Calculated properties

1. H_i point defect near the interface of a-HfO₂ on a-SiO₂, z = 4.0 Å into a-HfO₂ (z = 0 at interface 1), nearest bonded atoms 1 O at q = +2 and 3 Hf at q = -1: TASK (remark: one site in one model; one charge is only metastable; the glass itself may hold the carrier; not converged with the cell's size; the same calculation in HSE06 missed its lab check) Fermi level above the amorphous HfO₂ VBM at which charge states +2 and +1 have equal formation energy -0.70 eV
2. Si-Si bond cleavage in Si(SiH₃)F₂-SiH₃ (a cluster model of silicon) by OH⁻ in aqueous solution, associative pathway, 2 additional explicit waters, etchant concentration 1 mol/L: LC-ωPBE-D3(BJ)/SMD//B3LYP-D4 (remark: this method missed its lab check) relative Gibbs energy of the pre-reactive complex (25 °C, separated reactants as zero) 38.2 kJ mol⁻¹, G(first intermediate, adduct) − G(separated reactants) at 25 °C -64.2 kJ mol⁻¹, free energy of the Si–Si cleavage transition state TS2 at 25 °C relative to the reactants at infinite separation -9.7 kJ mol⁻¹, ΔG(separated reactants → Int2) at 25 °C, with the bond cleaved and a new substituent on the central atom -20.6 kJ mol⁻¹, ΔG(separated reactants → H-transfer TS3) at 25 °C -20.7 kJ mol⁻¹, Gibbs energy ΔG of the post-reactive complex relative to the reactants at infinite separation (25 °C) -168.3 kJ mol⁻¹
3. CH₃CH(CH₃)OH on Me-amd-precovered Ru(0001) (3.1 Me-amd/nm²), 1.59 nm² cell, Me-amd: N,N'-dimethylacetamidinate: rev-vdW-DF2 (remark: this method missed its lab check on clean surfaces) adsorption energy E_ads (negative = bound) -0.39 eV
4. thermal ALD of MoSi2 on Mo/Si-terminated tetragonal MoSi2(110) from Mo(N(CH3)2)4, then SiH3N(CH3)2, doses: 10 Pa for 2 s then 100 Pa for 10 s, with 5 s purges: a mean-field microkinetic model on optB88-vdW//rev-vdW-DF2 (worse than guessing on published processes) (remark: this model missed its lab check; growth from the precursor alone may be false; the model has no sink for the precursor's carbon, so any that stays limits growth; saturation is unsure, as dense layers rebuild the surface; unlimited, CVD-like growth from an endless supply of gas, with solid C favoured) net per-cycle Mo growth at 200 °C 0.47 atoms/nm², net per-cycle Si growth at 200 °C 0.93 atoms/nm²
5. polar orthorhombic (Pca21) Hf₀.₂₅Zr₀.₇₅O₂ with Y on 6.25% of the cation sites and compensating vacancies on 1.56% of the O sites, stress-free, Zr₂₃Hf₇Y₂O₆₃ SQS supercell, one configuration: PBEsol (remark: not checked against measurements) mean optical dielectric constant 5.33
6. beta-Ga2O3 [C2/m], Fe on Ga's site next to interstitial H, charge 0, spin 2, on the Ga site with 6 O at a mean 2.00 Å, about C1 symmetry, nucleus: O with 3 Ga at 1.85 to 2.08 Å and 1 Fe at 2.07 Å, 2.07 Å from the atom with the most spin: PBEsol on HSE06 geometries a_iso(¹⁷O) -9.45 MHz, uniaxial hyperfine constant b of the oxygen-17 nucleus (A∥ = a + 2b) -2.20 MHz, nuclear quadrupole coupling constant of ¹⁷O -2.94 MHz, spin-up minus spin-down electron count in the atom's Voronoi cell 0.073 electrons
7. hydrolytic cleavage of the silicon–oxygen bond of the SiO₂ model compound Si(OSiH₃)(OH)₂-OSiH₃ by H2O in an aqueous medium, microsolvated by 6 additional waters, in pure water, associative channel: LC-ωPBE-D3(BJ)/SMD//B3LYP-D4 (remark: this method missed its lab check) relative Gibbs energy of the pre-reactive complex (25 °C, separated reactants as zero) 11.9 kJ mol⁻¹, G(first intermediate, adduct) − G(separated reactants) at 25 °C 72.1 kJ mol⁻¹, G(TS2) − G(separated reactants) for H transfer at 25 °C 74.3 kJ mol⁻¹, Gibbs free energy change from the separated reactants to the second intermediate, an adduct, at 25 °C 68.1 kJ mol⁻¹, Gibbs energy ΔG of the post-reactive complex relative to the reactants at infinite separation (25 °C) 25.2 kJ mol⁻¹
8. bimolecular oxidative-addition reaction between Ru(C₆H₆)(g) and CH₄(g) producing RuH(C₆H₆)(CH₃)(g): ωB97X-D3(BJ) (ωB97X-V for some structures) (remark: spin-contaminated) S(TS) − ΣS(isolated starting reactants) at 298 K and 1 bar for step 1 of 2 on the singlet path -103.9 J/(mol K), ΔZPVE (TS minus isolated reactants, singlet PES, step 1 of 2) 1.5 kJ mol⁻¹